Simulation summary

formula	system	theory	remark	result
OH-terminated amorphous SiO₂ (4.1 OH nm⁻²)	inhibitor layer of bis(dimethylamino)dimethylsilane (bound by SiMe2(NMe2)2 + H* → SiC4H12N* + C2H7N), surface cell area 1.45 nm²	rev-vdW-DF2//r2SCAN+rVV10	r2SCAN+rVV10 missed its lab check on layers' densities and losses; one patch of a glass that a learned potential made; the slab has a lower form	reaction energy per added molecule from 0 to 0.7 per nm² -1.40 eV; reaction energy per added molecule from 0.7 to 1.4 per nm² -0.66 eV; reaction energy per added molecule from 1.4 to 2.1 per nm² -0.98 eV; reaction energy per added molecule from 2.1 to 2.8 per nm² -0.34 eV
a-In-Ga-O (cation ratio In:Ga = 1:2)	O atom (bonded to 1 In and 2 Ga; 2.54 Å from the defect) at an O vacancy holding two H (charge +2; as one H on metal and a hydroxyl; the missing O was bonded to 1 In and 2 Ga; nearest metals Ga at 1.8 Å, In at 2.1 Å, Ga at 2.2 Å, In at 3.3 Å and Ga at 3.6 Å)	DFT (r2SCAN)	such values missed their lab check; a learned potential made the glass; the structure isn't a minimum in HSE06	¹⁷O NMR quadrupolar coupling parameter C_Q 5.91 MHz; quadrupolar asymmetry 0.39
4H-SiC	substitutional Cl on the C site adjacent to the H interstitial, 4H polytype, 0 charge state, C site with 4 Si neighbors at 1.88–1.90 Å	DFT (r2SCAN)	such values missed their lab check	initial-state ΔEB(C 1s), defective minus perfect crystal, for a single atom 1.9 Å from the defect centre (lower signed value of 2 site types there) 0.01 eV; mean C 1s BE shift vs. defect-free bulk in the initial-state approximation (2 atoms 1.9 Å from the defect centre, higher-valued of 2 groups at this distance) 0.09 eV; initial-state ΔEB(C 1s), defective minus perfect crystal, for a single atom 3.6 Å from the defect centre (lower signed value of 2 site types there) -0.14 eV; mean C 1s BE shift vs. defect-free bulk in the initial-state approximation (2 atoms 3.6 Å from the defect centre, higher-valued of 2 groups at this distance) -0.07 eV; mean initial-state C 1s binding energy shift of 4 atoms at 3.7 Å from the defect centre, relative to the pristine crystal 0.40 eV; initial-state C 1s BE shift vs. pristine bulk (one atom, 4.8 Å from defect center) 0.42 eV
bare Ru(0001)	reaction Hf(NMe2)4 → C8H23HfN4* + H* (by C-H scission; Hf(NMe2)4 = tetrakis(dimethylamido)hafnium) at a full inhibitor layer of diethyl sulfide (bound by Et2S → C2H5S* + C2H5*; 2.5 per nm²), 1.57 nm² cell, gas at 10 Pa	transition-state theory on r2SCAN+rVV10	not checked against measurements; the inhibitors move aside, over an unknown barrier; with estimated vibrations	Arrhenius parameter Ea for the rate constant from the adsorbed state at 250 °C 0.90 eV; log10(A / s⁻¹) for the reaction from the adsorbed state at 250 °C 8.6; log10(k/s⁻¹) from the adsorbed state at 250 °C -0.1; base-10 logarithm of the reverse rate coefficient in s⁻¹ at 250 °C 6.6; log10 of the reactive uptake coefficient at 250 °C -11.7
isolated neutral Ne–Na atom pair	lowest electronic state found, unrestricted calculation	scalar-relativistic r2SCAN	-	N↑ − N↓ at 0.1 Å separation 3; N↑ − N↓ at 0.125 Å separation 1; N↑ − N↓ at 0.15 Å separation 1; N↑ − N↓ at 0.2 Å separation 1; N↑ − N↓ at 0.25 Å separation 3; N↑ − N↓ at 0.3 Å separation 3
gas-phase reaction ZnH(NEtMe) → Zn + HNEtMe	-	PBE0-D3(BJ)	not checked against measurements	enthalpy of activation at 298 K (one step) 235.7 kJ/mol; ΔS^‡ for one step at 298 K, 1 bar 4 J/(mol K)
HfO₂ (Pca2₁) doped with Ce at 12.5% of the cation sublattice	(111) film, εxx = εyy = +2%, single SQS cell (Hf₂₈Ce₄O₆₄)	r2SCAN+rVV10	-	mass density 9.773 g/cc; effective frequency of the polar lattice vibrations 272 cm-1
vapor-phase elimination of atomic H from InH(OH) to give In(OH)	-	r2SCAN-D4//ωB97X-D3(BJ)	not checked against measurements	0 K bond dissociation energy 1.02 eV